{"compound": "clean NiSi(010) surface (indexed in Pnma with b as the shortest axis)", "system": "adsorbed atomic H, adsorbate coverage of 0.89 per nm²", "method": "r2SCAN on r2SCAN+rVV10 geometries", "remark": "the thin slab distorts; the surface is metastable, as it has a lower form", "work function Φ of the adsorbate/substrate system [eV]": 4.76}
{"compound": "a parallel bilayer of H-MoTe2 sliding from AbA BcB to AbA CaC stacking", "system": "under a vertical pressure of 4 GPa, sites lettered from the bottom, anions in capitals", "method": "r2SCAN+rVV10", "remark": "not checked against measurements", "cell parameter a (kept at the isolated-layer value) [angstrom]": 3.536, "electrostatic potential step change (top − bottom, in vacuum) [mV]": 205.3, "switchable 2D polarization (half the absolute change in out-of-plane dipole moment per unit area) [pC/m]": 0.909, "activation energy for interlayer sliding [meV per unit cell]": 52.56, "area-normalized sliding barrier [meV/Å²]": 4.853, "max. interlayer shear stress [MPa]": 1190}
{"compound": "surface dissociation step AlCl₂F* + * → AlClF* + Cl* on Al/Rh-terminated RhAl(110)", "method": "rev-vdW-DF2", "remark": "this method puts whole depositions too far uphill", "reaction energy with each species adsorbed separately [eV]": -0.12}
{"compound": "otherwise hydrogen-terminated Si(110) surface", "system": "reaction Ge2H5* → GeH* + GeH4(g) (elimination from an adsorbed fragment; the group's GeH3 leaves with one of its own H atoms) at two bonded surface atoms (Si-Ge2H5 and Si-H), 1.25 nm² supercell", "method": "ωB97M-V//r2SCAN+rVV10", "remark": "not checked against measurements", "ΔE_rxn (separated products) [eV]": 1.77, "reaction energy to the adsorbed products, before desorption [eV]": 1.36, "desorption energy of the gas-phase product [eV]": 0.41}
{"compound": "gaseous Ru(HCOO)Cp", "method": "ωB97X-D3(BJ)", "dipole moment [D]": 1.80}
{"compound": "monoclinic HfO2", "space_group": "P21/c", "system": "N on O's site, in its lowest form at each charge", "method": "DD-r2SCAN", "remark": "the supercell may bias an open shell's anisotropy; not checked against measurements", "lowest principal value of the force dipole tensor at defect charge q = +2, Fermi level at the top of the valence band (positive when it dilates the crystal) [eV]": -0.6, "intermediate principal value of the elastic dipole tensor (positive = expansive) for charge state +2, Fermi level at the VBM [eV]": 5.0, "largest eigenvalue of the defect force-dipole tensor at charge +2, with the Fermi level at the valence band edge (positive when the defect expands the lattice) [eV]": 10.0}
{"compound": "perovskite-type CaTiO₃", "system": "(001) film at +3% biaxial strain, space group Pmn21, pseudocubic axes a ≤ b, single domain at 0 K and fixed strain", "method": "GGA-PBEsol", "remark": "the same calculation in r2SCAN+rVV10 missed its lab check; the cell is polar, so this may be a frozen ferroelectric's response; r2SCAN+rVV10 overestimates undoped CaTiO3's permittivity", "Tr(ε_static)/3": 48.0, "out-of-plane static κ": 58.9, "static κ along the a axis": 42.6, "static dielectric constant along b": 42.6, "static dielectric constant along c": 58.9}
{"compound": "OH-terminated Cu₂O(100) (5.6 bridging groups per nm², a model for native Cu oxide) relative to OH-terminated amorphous HfO₂ (6.7 groups per nm²)", "system": "initial uptake of tetrakis(dimethylamido)hafnium after the inhibitor butylphosphonic acid (100 Pa; a full layer wherever it stays), p_precursor = 10 Pa", "method": "transition-state theory on optB88-vdW//r2SCAN+rVV10 (no better than guessing on published processes)", "remark": "r2SCAN+rVV10 missed its lab check on sticking probabilities; first steps on ideal surfaces, not a film's selectivity; one patch of a glass that a learned potential made; this approach missed its lab check on selectivity; uptake on HfO2 is rough; uptake on oxidised Cu may be too low", "log10 of the uptake rate on oxidised Cu over that on HfO₂ at 150 °C": -63.7, "log10 of the uptake rate on oxidised Cu over that on HfO₂ at 250 °C": -51.1, "log10 of the uptake rate on oxidised Cu over that on HfO₂ at 350 °C": -42.5}
{"compound": "SiOCH, modeled as methylated amorphous SiO₂ with 2.8 Si-CH₃ and 1.4 OH per nm²", "system": "reaction PH2(tBu) → C4H10P* + H* (by P-H scission, with the H going to the surface's O, opening one of the surface's Si-O bonds; PH2(tBu) = (tert-butyl)phosphine), surface cell area 1.45 nm²", "method": "rev-vdW-DF2//r2SCAN+rVV10", "remark": "r2SCAN+rVV10 missed its lab check on barriers; one patch of a glass that a learned potential made; the slab may have a lower form", "ETS − EIS, with the adsorbed state as initial state (IS) [eV]": 2.86, "energy of the transition state with respect to the separated reactants [eV]": 2.24}
{"compound": "zincblende zinc monoselenide", "system": "substitutional Sn on the Zn site (Sn_Zn), 1×10²⁰ cm⁻³ of defects in the +2 charge state, neglecting phonon-carrier scattering", "method": "r2SCAN + T-matrix and Boltzmann transport", "remark": "this method missed its lab check on dopants that give free carriers; the change in the bonds probably reaches beyond the atoms calculated", "average phonon-defect relaxation rate 1/τ at 0.5 THz, mass mismatch only [ns⁻¹]": 0.013, "average phonon-defect relaxation rate 1/τ at 1 THz, mass mismatch only [ns⁻¹]": 0.37, "average phonon-defect relaxation rate 1/τ at 1.5 THz, mass mismatch only [ns⁻¹]": 7.2, "average phonon-defect relaxation rate 1/τ at 2 THz, mass mismatch only [ns⁻¹]": 20, "average phonon-defect relaxation rate 1/τ at 3 THz, mass mismatch only [ns⁻¹]": 11}
{"compound": "amorphous InGaZnO4 of low density (4.75 g/cm³)", "system": "O atom (bonded to 1 In, 1 Ga and 1 Zn; 3.02 Å from the defect) at interstitial H (charge -1; as H on metal; nearest metals Zn at 1.6 Å, In at 2.1 Å, Zn at 2.1 Å, Ga at 3.0 Å and In at 3.2 Å)", "method": "r²SCAN", "remark": "such values missed their lab check; a learned potential made the glass; usually not the lowest form at this charge", "¹⁷O NMR quadrupolar coupling parameter C_Q [MHz]": 4.03, "asymmetry parameter of the nuclear quadrupole interaction": 0.33}
{"compound": "zincblende SiGe", "space_group": "F4̄3m", "system": "H–O defect pair (Hᵢ–Oᵢ), an ordered alloy, charge 0, spin 1/2, about Cs symmetry, nucleus: Si with 1 H at 1.52 Å, 1 O at 1.63 Å and 2 Ge at 2.35 Å, 3.13 Å from the atom with the most spin", "method": "HSE06", "remark": "this charge is never the stable one", "net unpaired spin inside the atomic Voronoi polyhedron [electrons]": 0.042, "s-orbital spin population in the atom's PAW sphere [electrons]": 0.001, "p-projected spin magnetization within the atom's PAW sphere [electrons]": 0.004, "d contribution to the site's PAW-sphere spin magnetisation [electrons]": 0.003}